Crystal & Space group & System & Theory & Result \\
\hline
DyAsS & Pnma & n-type conduction & HSE06 & Seebeck coefficient at 600 K (doping 1e+18 per cm³) -73 μV/K; Seebeck coefficient at 600 K (doping 1e+19 per cm³) -117 μV/K; Seebeck coefficient at 600 K (doping 1e+20 per cm³) -120 μV/K; Seebeck coefficient at 600 K (doping 1e+21 per cm³) -44 μV/K \\
Zn2SiO4 & I-42m & electrons & HSE06 + spin-orbit coupling & Seebeck coefficient at 600 K (doping 1e+18 per cm³) -459 μV/K; Seebeck coefficient at 600 K (doping 1e+19 per cm³) -265 μV/K; Seebeck coefficient at 600 K (doping 1e+20 per cm³) -101 μV/K \\
Sr6CaHf(BO3)6 & R-3 & electrons & HSE06 + spin-orbit coupling & Seebeck coefficient at 600 K (doping 1e+18 per cm³) -580 μV/K; Seebeck coefficient at 600 K (doping 1e+19 per cm³) -384 μV/K; Seebeck coefficient at 600 K (doping 1e+20 per cm³) -203 μV/K; Seebeck coefficient at 600 K (doping 1e+21 per cm³) -83 μV/K \\
Cu$_2$Mg$_2$Ba$_3$P$_4$ & P$\bar{3}$m1 & mobile holes (h⁺) & HSE06 + spin-orbit coupling & Seebeck coefficient at 600 K (doping 1e+18 per cm³) 527 μV/K; Seebeck coefficient at 600 K (doping 1e+19 per cm³) 335 μV/K; Seebeck coefficient at 600 K (doping 1e+20 per cm³) 141 μV/K; Seebeck coefficient at 600 K (doping 1e+21 per cm³) 49 μV/K \\